compound, symmetry, functional, result, measured
orthorhombic Li2Mg2S3, Imm2, HSE06+D3, net magnetic moment μ 0.00 Bohr magnetons per atom, -
orthorhombic K2BiVO6, Pnma, hybrid DFT (HSE06), computed bandgap 2.83 eV, -
MoAlGe, Fdd2, revTPSS, volume 14.8 Å^3/atom, -
SrO2, Pna21, rev-vdW-DF2, D_calc 4.47 g/cc; energy relative to the most stable decomposition products -115 meV per atom, "SrO2 (tetragonal, I4/mmm): density = 4.7 g/cm³"